Relaxed structures from a DFT study of these cases:
- bis(cyclopentadienyl)nickel adsorbed on a full inhibitor layer of (dimethylamino)trimethylsilane (bound by SiMe3(NMe2) → SiC5H14N* + ½ H2; 1.9 per nm²) on bare Ru(0001)
- the reaction NiCp2 → C10H9Ni* + H* (by C-H scission; NiCp2 = bis(cyclopentadienyl)nickel) at a full inhibitor layer of (dimethylamino)trimethylsilane (bound by SiMe3(NMe2) → SiC5H14N* + ½ H2; 1.9 per nm²) on bare Ru(0001)
- the reaction NiCp2 → Ni(C5H5)* + C5H5* (NiCp2 = bis(cyclopentadienyl)nickel) at a full inhibitor layer of (dimethylamino)trimethylsilane (bound by SiMe3(NMe2) → SiC5H14N* + ½ H2; 1.9 per nm²) on bare Ru(0001)
- the reaction [C5H14NSi]* + NiCp2 → C5H5* + [C5H14NSi]Ni(C5H5)* (NiCp2 = bis(cyclopentadienyl)nickel) at a full inhibitor layer of (dimethylamino)trimethylsilane (bound by SiMe3(NMe2) → SiC5H14N* + ½ H2; 1.9 per nm²) on bare Ru(0001)
- bis(cyclopentadienyl)nickel adsorbed on a full inhibitor layer of (dimethylamino)trimethylsilane (bound by SiMe3(NMe2) → SiC5H14N* + ½ H2; 1.9 per nm²), less one molecule per cell, on bare Ru(0001)
- the reaction NiCp2 → C10H9Ni* + H* (by C-H scission; NiCp2 = bis(cyclopentadienyl)nickel) at a full inhibitor layer of (dimethylamino)trimethylsilane (bound by SiMe3(NMe2) → SiC5H14N* + ½ H2; 1.9 per nm²), less one molecule per cell, on bare Ru(0001)

They can include metastable forms and reference structures, such as a clean host or a free molecule. Learned potentials proposed many of the starting structures, and made any amorphous part.

A slab (C25H52N3NiRu100Si3, net moment 1 μB), relaxed in r2SCAN+rVV10 with the first 50 atoms held:
184
Lattice="13.485 0 0 -6.7425 11.6784 0 0 0 30" pbc="T T F"
Ru 0 1.557 6
Ru 2.697 1.557 6
Ru 5.394 1.557 6
Ru 8.091 1.557 6
Ru 10.788 1.557 6
Ru -1.349 3.893 6
Ru 1.348 3.893 6
Ru 4.045 3.893 6
Ru 6.742 3.893 6
Ru 9.439 3.893 6
Ru -2.697 6.229 6
Ru 0 6.229 6
Ru 2.697 6.229 6
Ru 5.394 6.229 6
Ru 8.091 6.229 6
Ru -4.046 8.564 6
Ru -1.349 8.564 6
Ru 1.348 8.564 6
Ru 4.045 8.564 6
Ru 6.742 8.564 6
Ru -5.394 10.9 6
Ru -2.697 10.9 6
Ru 0 10.9 6
Ru 2.697 10.9 6
Ru 5.394 10.9 6
Ru 1.348 0.779 8.126
Ru 4.045 0.779 8.126
Ru 6.742 0.779 8.126
Ru 9.439 0.779 8.126
Ru 12.136 0.779 8.126
Ru 0 3.114 8.126
Ru 2.697 3.114 8.126
Ru 5.394 3.114 8.126
Ru 8.091 3.114 8.126
Ru 10.788 3.114 8.126
Ru -1.349 5.45 8.126
Ru 1.348 5.45 8.126
Ru 4.045 5.45 8.126
Ru 6.742 5.45 8.126
Ru 9.439 5.45 8.126
Ru -2.697 7.786 8.126
Ru 0 7.786 8.126
Ru 2.697 7.786 8.126
Ru 5.394 7.786 8.126
Ru 8.091 7.786 8.126
Ru -4.046 10.121 8.126
Ru -1.349 10.121 8.126
Ru 1.348 10.121 8.126
Ru 4.045 10.121 8.126
Ru 6.742 10.121 8.126
Ru 5.394 1.546 10.197
Ru 2.694 1.555 10.235
Ru -1.348 3.887 10.234
Ru 1.345 3.888 10.231
Ru 4.048 3.897 10.238
Ru 9.444 3.888 10.248
Ru -2.683 6.218 10.247
Ru 0.001 6.239 10.236
Ru -4.064 8.569 10.25
Ru 4.052 8.56 10.249
Ru 6.736 8.572 10.231
Ru -5.392 10.918 10.225
Ru -2.678 10.898 10.245
Ru 2.693 10.899 10.246
Ru 8.081 1.548 10.261
Ru 0.001 1.554 10.257
Ru 10.787 1.556 10.258
Ru 6.748 3.897 10.26
Ru 2.697 6.226 10.259
Ru 5.41 6.23 10.262
Ru 8.07 6.228 10.255
Ru -1.336 8.572 10.255
Ru 1.352 8.566 10.254
Ru 0.011 10.905 10.275
Ru 5.404 10.902 10.259
Ru 4.036 0.767 12.317
Ru 9.451 0.808 12.292
Ru 12.119 0.804 12.29
Ru 0.01 3.071 12.297
Ru 2.664 3.107 12.275
Ru 5.375 3.107 12.296
Ru 8.14 3.107 12.293
Ru 10.783 3.09 12.295
Ru -1.345 5.407 12.316
Ru 1.374 5.408 12.31
Ru 4.055 5.448 12.28
Ru 9.439 5.455 12.288
Ru 8.121 7.743 12.314
Ru -2.742 7.812 12.293
Ru 2.755 7.765 12.276
Ru 5.388 7.794 12.293
Ru -1.346 10.093 12.325
Ru 4.075 10.096 12.28
Ru 6.769 10.139 12.314
Ru -4.035 10.165 12.314
Ru 1.378 0.783 12.385
Ru 6.727 5.431 12.409
Ru 0.042 7.756 12.433
Ru 1.417 10.081 12.405
Ru 6.782 0.736 12.506
H -1.318 8.518 13.348
C 5.331 1.517 13.719
H 5.387 2.709 14.003
C 0.099 6.377 13.963
C 9.08 7.029 14.09
C -5.317 11.139 14.078
H 9.471 5.96 14.209
H -4.429 10.42 14.232
H 7.262 10.472 14.259
C 1.242 5.624 14.491
C -1.11 5.706 14.465
H -3.599 7.647 14.533
H 9.878 0.07 14.568
H 12.358 0.248 14.649
H 3.829 10.094 14.558
N 1.71 10.172 14.61
H 5.066 1.224 14.735
H 2.186 6.098 14.735
H -1.982 6.285 14.741
Si 0.362 11.419 14.656
H 7.11 3.273 14.769
N 6.791 5.365 14.754
H 5.657 8.318 14.756
H 8.581 4.223 14.95
H 4.82 6.125 14.951
C 3.011 10.732 14.957
H 3.06 2.246 15.065
H 4.95 4.368 15.068
H 0.663 8.409 15.145
C 7.527 4.171 15.227
H 2.42 8.28 15.172
H -2.05 10.887 15.181
C 0.726 4.518 15.315
C -0.694 4.564 15.298
C 5.432 5.309 15.341
Si 7.653 6.862 15.289
C 1.572 8.941 15.396
H -1.088 9.444 15.361
C -1.081 10.521 15.525
H -1.352 3.743 15.554
H 1.312 3.657 15.598
C 6.377 8.191 15.573
C 12.289 0.604 15.687
H 11.498 1.365 15.715
H 8.505 1.571 15.743
H 6.87 9.152 15.717
Si 1.554 0.364 15.755
C 7.68 0.918 16.032
C 2.913 1.63 15.955
H 3.138 10.763 16.048
N 0.057 1.163 16.125
H 3.853 1.142 16.216
H 6.845 1.548 16.346
H 7.451 4.07 16.318
H 5.218 11.434 16.313
H 5.474 5.373 16.438
H 5.828 7.962 16.493
H 1.589 9.178 16.469
H -1.015 10.7 16.606
H 2.662 2.286 16.794
Ni 0.022 5.621 16.811
H -3.982 10.083 16.756
H 7.987 0.333 16.907
H 9.221 5.828 16.956
C 8.406 6.555 16.986
C -4.803 10.738 17.068
H -5.66 10.11 17.317
H 8.82 7.5 17.351
C -0.084 1.727 17.458
H -0.857 2.502 17.453
H 7.672 6.22 17.724
H -0.415 8.293 17.672
H 0.841 2.198 17.791
C -0.202 7.303 18.049
H -4.485 11.231 17.993
H 2.038 7.232 18.064
H -0.372 0.971 18.208
C 1.094 6.742 18.251
C -1.173 6.335 18.427
H -2.244 6.464 18.399
C 0.921 5.419 18.737
C -0.477 5.167 18.842
H 1.71 4.722 18.975
H -0.929 4.245 19.174

A slab (C15H42N3Ru100Si3), relaxed in r2SCAN+rVV10 with the first 50 atoms held:
163
Lattice="13.485 0 0 -6.7425 11.6784 0 0 0 25" pbc="T T F"
Ru 0 1.557 6
Ru 2.697 1.557 6
Ru 5.394 1.557 6
Ru 8.091 1.557 6
Ru 10.788 1.557 6
Ru -1.349 3.893 6
Ru 1.348 3.893 6
Ru 4.045 3.893 6
Ru 6.742 3.893 6
Ru 9.439 3.893 6
Ru -2.697 6.229 6
Ru 0 6.229 6
Ru 2.697 6.229 6
Ru 5.394 6.229 6
Ru 8.091 6.229 6
Ru -4.046 8.564 6
Ru -1.349 8.564 6
Ru 1.348 8.564 6
Ru 4.045 8.564 6
Ru 6.742 8.564 6
Ru -5.394 10.9 6
Ru -2.697 10.9 6
Ru 0 10.9 6
Ru 2.697 10.9 6
Ru 5.394 10.9 6
Ru 1.348 0.779 8.126
Ru 4.045 0.779 8.126
Ru 6.742 0.779 8.126
Ru 9.439 0.779 8.126
Ru 12.136 0.779 8.126
Ru 0 3.114 8.126
Ru 2.697 3.114 8.126
Ru 5.394 3.114 8.126
Ru 8.091 3.114 8.126
Ru 10.788 3.114 8.126
Ru -1.349 5.45 8.126
Ru 1.348 5.45 8.126
Ru 4.045 5.45 8.126
Ru 6.742 5.45 8.126
Ru 9.439 5.45 8.126
Ru -2.697 7.786 8.126
Ru 0 7.786 8.126
Ru 2.697 7.786 8.126
Ru 5.394 7.786 8.126
Ru 8.091 7.786 8.126
Ru -4.046 10.121 8.126
Ru -1.349 10.121 8.126
Ru 1.348 10.121 8.126
Ru 4.045 10.121 8.126
Ru 6.742 10.121 8.126
Ru 5.391 1.546 10.203
Ru 2.699 1.562 10.226
Ru -2.686 6.225 10.249
Ru -0.001 6.227 10.246
Ru 4.043 8.56 10.246
Ru 6.737 8.564 10.24
Ru -5.388 10.911 10.248
Ru -2.682 10.9 10.246
Ru 2.69 10.901 10.242
Ru 8.072 1.547 10.253
Ru 10.788 1.55 10.255
Ru 0.002 1.564 10.254
Ru -1.34 3.895 10.25
Ru 1.337 3.886 10.256
Ru 4.047 3.899 10.257
Ru 6.747 3.903 10.265
Ru 9.441 3.884 10.251
Ru 2.701 6.223 10.26
Ru 5.406 6.228 10.255
Ru 8.077 6.229 10.253
Ru -4.055 8.564 10.252
Ru -1.341 8.562 10.254
Ru 1.353 8.567 10.254
Ru 0.006 10.911 10.284
Ru 5.396 10.901 10.254
Ru 1.343 0.751 12.347
Ru 3.995 0.754 12.339
Ru 9.437 0.801 12.296
Ru 12.102 0.762 12.273
Ru 2.672 3.141 12.29
Ru 5.376 3.116 12.306
Ru 8.127 3.101 12.293
Ru 10.759 3.101 12.284
Ru -1.32 5.462 12.287
Ru 1.376 5.46 12.289
Ru 4.031 5.454 12.295
Ru 9.465 5.451 12.294
Ru 2.714 7.741 12.285
Ru -2.702 7.801 12.323
Ru 0.002 7.759 12.289
Ru 5.382 7.797 12.291
Ru 8.137 7.764 12.327
Ru -4.018 10.15 12.286
Ru -1.365 10.074 12.313
Ru 4.08 10.109 12.288
Ru 6.759 10.1 12.287
Ru -0.024 3.117 12.404
Ru 6.735 5.458 12.411
Ru 1.408 10.075 12.402
Ru 6.758 0.746 12.521
C 5.284 1.537 13.726
H 5.33 2.744 14.007
C 9.268 6.999 14.018
H 9.607 5.904 14.168
C 1.041 0.369 14.433
H -3.352 7.571 14.439
H 11.154 3.266 14.586
H 2.977 3.36 14.643
N 1.607 10.009 14.605
Si 0.324 11.332 14.62
H -6.623 11.479 14.649
N -0.218 3.097 14.704
H 3.707 9.751 14.694
H 5.023 1.253 14.75
H 11.754 1.607 14.824
N 6.866 5.521 14.77
H 0.342 8.324 14.841
H 6.091 8.669 14.814
H -1.564 9.61 14.83
H -4.865 11.443 14.818
H 3.157 11.441 14.779
H 6.939 3.412 14.88
H 8.518 4.187 14.937
H 0.915 4.879 14.92
H -0.838 5.111 14.857
H 2.076 7.983 14.945
H 4.995 6.498 14.99
C 11.917 2.653 15.1
H 4.93 4.735 15.062
C 2.926 10.423 15.096
C -0.041 4.461 15.243
C 1.295 8.71 15.211
C 7.481 4.271 15.274
Si 7.876 6.949 15.265
Si 1.01 1.941 15.394
C 5.512 5.611 15.36
C -1.158 10.443 15.42
C 2.628 2.854 15.555
C 6.83 8.456 15.592
H 7.493 9.325 15.645
H -1.987 11.132 15.59
H 8.494 1.429 15.723
H 3.405 2.144 15.851
C 7.644 0.808 16.013
H 11.762 2.77 16.182
H 2.966 10.37 16.193
H 6.826 1.478 16.286
H 2.555 3.616 16.337
H -0.094 4.462 16.342
H 1.25 8.794 16.307
H 7.455 4.229 16.37
H -0.853 10.038 16.391
H 5.56 5.642 16.459
H 6.322 8.359 16.558
H 7.914 0.237 16.908
H 9.391 5.758 16.89
C 8.656 6.564 16.935
H -0.417 0.953 17.213
C 0.479 1.575 17.166
H -4.31 7.464 17.279
H 1.286 1.014 17.648
H 7.915 6.309 17.698
H 0.306 2.472 17.768

A slab (C25H52N3NiRu100Si3), relaxed in r2SCAN+rVV10 with the first 50 atoms held:
184
Lattice="13.485 0 0 -6.7425 11.6784 0 0 0 30" pbc="T T F"
Ru 0 1.557 6
Ru 2.697 1.557 6
Ru 5.394 1.557 6
Ru 8.091 1.557 6
Ru 10.788 1.557 6
Ru -1.349 3.893 6
Ru 1.348 3.893 6
Ru 4.045 3.893 6
Ru 6.742 3.893 6
Ru 9.439 3.893 6
Ru -2.697 6.229 6
Ru 0 6.229 6
Ru 2.697 6.229 6
Ru 5.394 6.229 6
Ru 8.091 6.229 6
Ru -4.046 8.564 6
Ru -1.349 8.564 6
Ru 1.348 8.564 6
Ru 4.045 8.564 6
Ru 6.742 8.564 6
Ru -5.394 10.9 6
Ru -2.697 10.9 6
Ru 0 10.9 6
Ru 2.697 10.9 6
Ru 5.394 10.9 6
Ru 1.348 0.779 8.126
Ru 4.045 0.779 8.126
Ru 6.742 0.779 8.126
Ru 9.439 0.779 8.126
Ru 12.136 0.779 8.126
Ru 0 3.114 8.126
Ru 2.697 3.114 8.126
Ru 5.394 3.114 8.126
Ru 8.091 3.114 8.126
Ru 10.788 3.114 8.126
Ru -1.349 5.45 8.126
Ru 1.348 5.45 8.126
Ru 4.045 5.45 8.126
Ru 6.742 5.45 8.126
Ru 9.439 5.45 8.126
Ru -2.697 7.786 8.126
Ru 0 7.786 8.126
Ru 2.697 7.786 8.126
Ru 5.394 7.786 8.126
Ru 8.091 7.786 8.126
Ru -4.046 10.121 8.126
Ru -1.349 10.121 8.126
Ru 1.348 10.121 8.126
Ru 4.045 10.121 8.126
Ru 6.742 10.121 8.126
Ru -0.001 1.553 10.242
Ru 8.11 1.565 10.247
Ru 10.795 1.571 10.237
Ru 1.364 3.903 10.248
Ru 6.749 3.885 10.245
Ru 9.443 3.896 10.248
Ru -2.693 6.215 10.245
Ru 2.694 6.23 10.223
Ru 5.375 6.227 10.244
Ru -4.037 8.565 10.23
Ru -1.35 8.564 10.242
Ru -5.39 10.891 10.23
Ru 0.012 10.889 10.249
Ru 2.701 1.551 10.266
Ru 5.388 1.559 10.264
Ru -1.344 3.894 10.252
Ru 4.04 3.909 10.265
Ru 0.004 6.227 10.256
Ru 8.098 6.221 10.253
Ru 1.353 8.576 10.265
Ru 4.037 8.564 10.255
Ru 6.745 8.564 10.25
Ru -2.696 10.892 10.27
Ru 2.693 10.911 10.275
Ru 5.4 10.902 10.263
Ru 1.309 0.735 12.282
Ru 6.742 0.796 12.29
Ru 9.472 0.82 12.324
Ru 12.144 0.787 12.336
Ru 0.038 3.128 12.28
Ru 2.676 3.142 12.325
Ru 5.4 3.135 12.31
Ru 8.103 3.125 12.285
Ru -1.299 5.43 12.299
Ru 1.371 5.441 12.292
Ru 6.72 5.425 12.294
Ru 9.454 5.4 12.304
Ru -2.67 7.782 12.312
Ru 0.012 7.77 12.282
Ru 2.72 7.759 12.281
Ru 5.367 7.824 12.296
Ru 8.065 7.765 12.289
Ru 4.068 10.097 12.286
Ru 6.723 10.149 12.288
Ru -1.299 10.187 12.324
Ru 4.04 0.755 12.363
Ru 10.806 3.119 12.357
Ru 4.081 5.444 12.408
Ru -4.057 10.078 12.404
Ru 1.383 10.09 12.393
H 6.246 0.895 14.047
C -1.101 11.556 14.026
C 10.938 1.88 14.1
C 5.28 4.917 14.134
Ni 2.468 1.542 14.188
H 6.421 5.172 14.15
H 11.81 1.168 14.295
H 10.003 1.285 14.327
C -4.118 7.137 14.333
H 4.666 0.276 14.407
H 5.299 3.816 14.388
C 8.151 7.909 14.42
C -2.979 8.024 14.428
C -4.944 9.311 14.493
C -3.523 9.388 14.503
H -2.008 5.294 14.585
H 9.405 6.076 14.592
H 1.85 7.85 14.566
H 0.087 8.102 14.571
H 5.286 8.063 14.667
N 1.263 9.87 14.724
H 3.363 9.703 14.778
H -5.603 10.097 14.838
H 7.245 7.531 14.862
H -2.071 7.717 14.931
H -2.977 10.214 14.923
C 1.041 8.445 15.007
H 8.619 3.676 15.209
H -0.464 4.669 15.157
H 2.736 11.3 15.184
H 0.281 2.845 15.293
C 2.566 10.237 15.308
H 2.727 3.984 15.392
C -1.528 4.721 15.393
Si -0.09 10.862 15.418
H 7.947 1.28 15.623
C 1.199 2.362 15.566
C 2.487 2.968 15.634
Si 11.037 3.088 15.572
C 4.909 7.641 15.611
H 2.253 6.181 15.728
H 3.854 7.902 15.654
Si 5.075 5.796 15.841
H 0.529 0.271 15.938
C 1.335 0.988 15.905
C 3.416 1.966 16.028
C 9.298 3.569 16.063
H 1.01 8.242 16.086
C 2.702 0.745 16.194
H 4.478 2.112 16.166
C 7.408 0.635 16.318
H -1.653 5.31 16.31
H 7.505 5.85 16.291
H 10.997 0.37 16.391
H 5.413 8.163 16.432
H -1.503 8.987 16.419
H 2.617 9.98 16.378
H -3.626 11.474 16.497
H 9.333 4.529 16.583
C -0.984 9.887 16.742
H 6.599 1.234 16.75
H 8.864 2.847 16.756
C 6.637 5.433 16.804
C 2.454 5.899 16.764
N 11.831 2.233 16.863
H 6.827 4.366 16.926
N 3.783 5.346 16.895
H 1.699 5.154 17.043
H 8.081 0.353 17.13
H -1.718 10.546 17.216
C 11.381 0.917 17.253
H 2.304 6.782 17.405
H -0.268 9.608 17.521
H -0.533 3.848 17.604
H 12.214 0.335 17.668
H 6.586 5.889 17.796
C -0.948 2.898 17.938
H 10.589 0.941 18.022
C 3.939 4.592 18.121
H 3.193 3.79 18.179
H 4.924 4.133 18.181
H -0.109 2.278 18.278
H -1.592 3.094 18.811
H 3.811 5.233 19.006

A slab (C25H52N3NiRu100Si3), relaxed in r2SCAN+rVV10 with the first 50 atoms held:
184
Lattice="13.485 0 0 -6.7425 11.6784 0 0 0 30" pbc="T T F"
Ru 0 1.557 6
Ru 2.697 1.557 6
Ru 5.394 1.557 6
Ru 8.091 1.557 6
Ru 10.788 1.557 6
Ru -1.349 3.893 6
Ru 1.348 3.893 6
Ru 4.045 3.893 6
Ru 6.742 3.893 6
Ru 9.439 3.893 6
Ru -2.697 6.229 6
Ru 0 6.229 6
Ru 2.697 6.229 6
Ru 5.394 6.229 6
Ru 8.091 6.229 6
Ru -4.046 8.564 6
Ru -1.349 8.564 6
Ru 1.348 8.564 6
Ru 4.045 8.564 6
Ru 6.742 8.564 6
Ru -5.394 10.9 6
Ru -2.697 10.9 6
Ru 0 10.9 6
Ru 2.697 10.9 6
Ru 5.394 10.9 6
Ru 1.348 0.779 8.126
Ru 4.045 0.779 8.126
Ru 6.742 0.779 8.126
Ru 9.439 0.779 8.126
Ru 12.136 0.779 8.126
Ru 0 3.114 8.126
Ru 2.697 3.114 8.126
Ru 5.394 3.114 8.126
Ru 8.091 3.114 8.126
Ru 10.788 3.114 8.126
Ru -1.349 5.45 8.126
Ru 1.348 5.45 8.126
Ru 4.045 5.45 8.126
Ru 6.742 5.45 8.126
Ru 9.439 5.45 8.126
Ru -2.697 7.786 8.126
Ru 0 7.786 8.126
Ru 2.697 7.786 8.126
Ru 5.394 7.786 8.126
Ru 8.091 7.786 8.126
Ru -4.046 10.121 8.126
Ru -1.349 10.121 8.126
Ru 1.348 10.121 8.126
Ru 4.045 10.121 8.126
Ru 6.742 10.121 8.126
Ru 0 1.553 10.25
Ru 8.099 1.56 10.24
Ru 10.794 1.571 10.232
Ru 1.366 3.899 10.249
Ru 6.748 3.884 10.246
Ru 9.443 3.895 10.247
Ru -2.692 6.217 10.241
Ru 2.694 6.23 10.224
Ru 5.377 6.23 10.241
Ru 8.1 6.227 10.248
Ru -1.35 8.547 10.244
Ru -4.038 8.561 10.23
Ru 6.739 8.567 10.25
Ru -5.397 10.894 10.231
Ru 0.023 10.902 10.245
Ru 2.698 1.556 10.271
Ru 5.4 1.552 10.281
Ru -1.347 3.895 10.252
Ru 4.04 3.903 10.264
Ru 0.002 6.23 10.259
Ru 1.354 8.576 10.266
Ru 4.035 8.56 10.252
Ru -2.717 10.903 10.256
Ru 2.695 10.909 10.269
Ru 5.397 10.903 10.263
Ru -1.337 10.131 12.244
Ru 1.321 0.749 12.305
Ru 6.714 0.736 12.338
Ru 9.46 0.815 12.316
Ru 12.143 0.786 12.326
Ru 0.033 3.13 12.284
Ru 2.672 3.135 12.336
Ru 5.408 3.131 12.32
Ru 8.092 3.114 12.282
Ru -1.307 5.434 12.296
Ru 1.37 5.446 12.292
Ru 6.733 5.429 12.284
Ru 9.467 5.399 12.295
Ru 0.019 7.751 12.289
Ru 2.722 7.755 12.285
Ru 5.354 7.819 12.297
Ru 8.065 7.766 12.295
Ru -4.045 10.086 12.346
Ru 4.067 10.089 12.285
Ru 6.709 10.143 12.297
Ru 4.048 0.781 12.382
Ru 10.796 3.121 12.363
Ru 4.093 5.444 12.397
Ru -2.674 7.769 12.376
Ru 1.389 10.112 12.39
C -1.108 11.575 14.022
C 10.903 1.843 14.073
C 5.298 4.891 14.109
H -1.481 10.487 14.101
H 11.817 1.169 14.238
H 6.435 5.137 14.15
H 10.021 1.175 14.302
Ni 2.451 1.596 14.25
H 4.76 0.475 14.409
H 5.302 3.784 14.351
C -3.814 7.145 14.408
C 8.284 7.577 14.415
C -5.198 9.016 14.408
C -2.97 8.301 14.484
C -3.837 9.493 14.451
H 1.286 7.958 14.606
H -0.328 8.667 14.566
H -3.508 6.158 14.73
H 5.383 7.988 14.722
H 7.42 9.618 14.67
N 1.256 10.057 14.705
H 7.492 6.97 14.818
H 8.136 1.843 14.929
H -0.232 3.974 14.91
H 3.205 9.291 14.909
H -3.575 10.419 14.939
H -1.491 5.184 15.026
H 2.512 6.503 15.042
H -2.035 8.277 15.025
C 0.66 8.747 15.028
H 8.87 4.166 15.129
H 3.082 11.04 15.118
C 2.591 10.093 15.33
Si 0.19 11.39 15.33
C -1.11 4.266 15.491
H 0.004 1.935 15.616
Si 11.017 2.969 15.596
H 1.865 3.897 15.682
C 5.294 7.564 15.735
C 7.817 1.266 15.797
C 1.058 1.809 15.779
C 2.033 2.848 15.834
Si 5.009 5.704 15.817
H 11.778 0.114 15.977
C 1.716 0.572 16.002
C 9.477 3.957 16.017
H -5.494 11.279 16.023
C 3.293 2.244 16.092
C 2.388 6.276 16.106
H 0.57 8.585 16.108
C 3.091 0.843 16.2
H 4.234 2.763 16.188
H 1.409 5.788 16.219
H 4.451 8.072 16.209
H 7.087 1.88 16.336
H 6.193 7.843 16.291
H 3.851 0.108 16.408
H 2.525 9.956 16.42
H 8.667 1.107 16.466
H -0.778 4.519 16.506
H 9.766 4.917 16.455
N 3.467 5.429 16.547
H 7.286 5.2 16.612
H 8.853 3.438 16.741
H 2.344 7.223 16.669
H -1.283 9.975 16.835
C 11.713 0.534 16.982
N 11.288 1.914 16.958
C 6.284 4.996 16.99
C -0.533 10.761 16.954
H 6.204 3.915 17.122
H 12.702 0.425 17.449
H -1.001 11.592 17.487
H 0.253 10.373 17.61
H 4.269 11.591 17.56
C 3.299 5.008 17.923
H 2.339 4.492 18.041
H 6.203 5.462 17.976
H 4.081 4.312 18.222
C 11.349 2.511 18.277
H 10.985 3.54 18.258
H 3.308 5.859 18.625
H -1.109 2.523 18.672
H 10.727 1.954 18.992

A slab (C15H42N3Ru100Si3), relaxed in r2SCAN+rVV10 with the first 50 atoms held:
163
Lattice="13.485 0 0 -6.7425 11.6784 0 0 0 25" pbc="T T F"
Ru 0 1.557 6
Ru 2.697 1.557 6
Ru 5.394 1.557 6
Ru 8.091 1.557 6
Ru 10.788 1.557 6
Ru -1.349 3.893 6
Ru 1.348 3.893 6
Ru 4.045 3.893 6
Ru 6.742 3.893 6
Ru 9.439 3.893 6
Ru -2.697 6.229 6
Ru 0 6.229 6
Ru 2.697 6.229 6
Ru 5.394 6.229 6
Ru 8.091 6.229 6
Ru -4.046 8.564 6
Ru -1.349 8.564 6
Ru 1.348 8.564 6
Ru 4.045 8.564 6
Ru 6.742 8.564 6
Ru -5.394 10.9 6
Ru -2.697 10.9 6
Ru 0 10.9 6
Ru 2.697 10.9 6
Ru 5.394 10.9 6
Ru 1.348 0.779 8.126
Ru 4.045 0.779 8.126
Ru 6.742 0.779 8.126
Ru 9.439 0.779 8.126
Ru 12.136 0.779 8.126
Ru 0 3.114 8.126
Ru 2.697 3.114 8.126
Ru 5.394 3.114 8.126
Ru 8.091 3.114 8.126
Ru 10.788 3.114 8.126
Ru -1.349 5.45 8.126
Ru 1.348 5.45 8.126
Ru 4.045 5.45 8.126
Ru 6.742 5.45 8.126
Ru 9.439 5.45 8.126
Ru -2.697 7.786 8.126
Ru 0 7.786 8.126
Ru 2.697 7.786 8.126
Ru 5.394 7.786 8.126
Ru 8.091 7.786 8.126
Ru -4.046 10.121 8.126
Ru -1.349 10.121 8.126
Ru 1.348 10.121 8.126
Ru 4.045 10.121 8.126
Ru 6.742 10.121 8.126
Ru 8.09 1.555 10.241
Ru 10.792 1.568 10.224
Ru -1.348 3.893 10.243
Ru 6.75 3.887 10.24
Ru 9.443 3.895 10.241
Ru 2.697 6.231 10.234
Ru 5.386 6.232 10.248
Ru 8.105 6.234 10.244
Ru -1.347 8.549 10.24
Ru -5.393 10.9 10.247
Ru -2.713 10.897 10.243
Ru 0.015 10.893 10.249
Ru 0.004 1.551 10.255
Ru 2.693 1.56 10.263
Ru 5.402 1.552 10.255
Ru 1.358 3.899 10.262
Ru 4.037 3.897 10.258
Ru -2.695 6.221 10.256
Ru 0.001 6.227 10.265
Ru -4.045 8.565 10.252
Ru 1.352 8.575 10.267
Ru 4.04 8.559 10.253
Ru 6.746 8.559 10.257
Ru 2.688 10.9 10.272
Ru 5.396 10.896 10.252
Ru 6.692 0.731 12.332
Ru 1.349 0.765 12.304
Ru 4.048 0.778 12.315
Ru 9.447 0.806 12.312
Ru 12.145 0.773 12.32
Ru 0.034 3.13 12.293
Ru 2.659 3.094 12.322
Ru 5.41 3.138 12.312
Ru 8.101 3.11 12.28
Ru -1.35 5.447 12.303
Ru 6.76 5.447 12.304
Ru 9.461 5.435 12.3
Ru 1.358 5.457 12.309
Ru -2.703 7.763 12.3
Ru -0.005 7.751 12.295
Ru 2.721 7.763 12.293
Ru 5.392 7.83 12.306
Ru 8.108 7.791 12.301
Ru -4.095 10.102 12.302
Ru -1.394 10.115 12.281
Ru 4.06 10.074 12.291
Ru 6.748 10.11 12.304
Ru 10.8 3.11 12.366
Ru 4.108 5.436 12.378
Ru 1.37 10.108 12.412
C 10.865 1.706 13.981
C 5.393 4.745 13.993
C -1.253 11.596 13.991
H -1.656 10.507 14.117
H 11.722 0.937 14.165
H 9.919 1.105 14.21
H 5.507 3.614 14.211
H 6.483 5.133 14.157
H 4.62 0.509 14.39
H 2.528 3.222 14.707
H 1.193 8.008 14.701
H 7.927 1.95 14.817
H 1.613 5.572 14.814
H -0.439 8.693 14.76
N 1.155 10.115 14.759
H -0.347 4.022 14.988
H 4.342 7.675 15.018
H 3.116 9.396 15.043
H 10.317 4.913 15.118
C 0.582 8.803 15.14
H 2.96 11.147 15.214
H 0.092 2.339 15.276
Si 0.059 11.467 15.305
C 2.475 10.197 15.421
Si 11.142 2.666 15.599
C -0.547 3.156 15.627
C 7.683 1.369 15.71
C 2.908 3.381 15.748
H 8.982 3.922 15.7
Si 4.781 5.334 15.691
H 5.951 7.484 15.698
C 10.04 4.147 15.849
C 2.024 5.615 15.85
C 4.906 7.182 15.815
H 3.811 2.775 15.856
N 3.178 4.772 16.011
H 12.239 0.143 16.074
H 2.282 6.653 16.057
H 0.57 8.673 16.231
H 8.601 1.201 16.28
H 7.012 1.971 16.328
H 2.141 2.985 16.42
H 1.218 5.311 16.526
H 2.374 10.082 16.511
H -0.244 3.404 16.65
H 6.955 4.684 16.74
H 10.173 4.569 16.85
H 4.554 7.547 16.784
H -1.392 10.043 16.79
N 10.862 1.521 16.888
C -0.752 10.919 16.909
C 11.8 0.421 17.035
C 5.896 4.565 16.986
H 5.697 3.5 17.116
H 5.36 0.06 17.267
H 4.555 11.21 17.435
H 12.627 0.667 17.72
H -0.024 10.705 17.696
H 9.511 2.665 18.018
H 5.717 5.047 17.951
C 10.254 1.879 18.153
H 9.741 1.01 18.588
H 10.99 2.226 18.896
